## Sc2Ir5P2 in P4/mmm
r²SCAN results
Bader volume averaged over Sc sites: 9.7 Å³
Bader volume averaged over Ir sites: 18.1 Å³
Bader volume averaged over P sites: 12.8 Å³